mBJ gives orthorhombic PbSe2Zn (No. 31) a conduction-band effective mass of 0.54 m_0.

PBEsol gives monoclinic Ca2O6TiZr (No. 12) a conduction-band effective mass of 0.80 m_0.

N12 gives monoclinic CsI5In2K2 (No. 12) a conduction-band effective mass of 0.61 m_0.

PBEsol predicts that In4Al3P6Sb (Cm) has a conduction-band effective mass of 0.10 m_0.

r2SCAN gives tetragonal AgLiS4Sc2 (No. 82) a conduction-band effective mass of 1.01 m_0.

TASK predicts that trigonal C3FLaLiO9Y (No. 156) (remark: doubtful) has a conduction-band effective mass of 3.00 m_0.

HISS+SOC predicts that monoclinic S4SnThTl2 (No. 10) has a conduction-band effective mass of 0.31 m_0.

GAM predicts that trigonal CaIInO6 (No. 149) has a conduction-band effective mass of 0.46 m_0.

LDA predicts that rhombohedral BiSc3Te6 (No. 160) has a conduction-band effective mass of 0.62 m_0.

PBEsol gives tetragonal Ag2BeGeSe4 (No. 82) a conduction-band effective mass of 0.09 m_0.

PBEsol gives monoclinic InNb2O8Y (No. 3) a conduction-band effective mass of 1.91 m_0.

r2SCAN predicts that rhombohedral CaS2Sr (No. 166) has a conduction-band effective mass of 0.42 m_0.